{"compound": "PtCoFe6", "space_group": "P4/mmm, No. 123", "system": "(001) biaxial strain, ε = +1%", "method": "r²SCAN", "net spin moment [μB per atom]": 2.40}